{"formula": "a CuInP2S6-type monolayer of CuScP2Se6", "case": "relaxed from a polar start, dipole pointing up", "xc": "r2SCAN+rVV10", "remark": "not checked against measurements; another form is lower than the polar one", "shortest Sc-Se distance (Sc with 6 neighbors) [Å]": 2.67, "longest Sc-Se distance (Sc with 6 neighbors) [Å]": 2.78, "Cu-Se distance (Cu with 3 neighbors) [Å]": 2.37}